DFT results

Compound & Case & Method & Remark & Core-level In 3d binding-energy shift (relative to its element's mean in the defect-free film) [eV] \\
\hline
amorphous mixed oxide of indium, gallium and zinc in the atomic proportions 3:1:1 & In atom (neighbours O at 2.08, 2.08, 2.12 and 2.14 Å; H at 1.82 Å; nearest metal Zn at 3.28 Å; 1.82 Å from the defect) at an O vacancy holding one H (charge +1; as H on metal; the missing O was bonded to 3 In; nearest metals In at 2.1 Å, In at 2.1 Å, In at 2.1 Å, Ga at 3.5 Å and In at 3.8 Å) & r2SCAN ΔSCF & not checked against measurements; a learned potential made the glass; without the cell's charged background, about 0.2 eV higher per unit of positive charge & 0.29 \\